tetragonal intermetallic Au2NiIn in I4/mmm | HSE06 | enthalpy of formation: -0.08 eV atom⁻¹
Pb4SnS2Se3 in R-3m | r2SCAN | enthalpy of formation: -0.62 eV atom⁻¹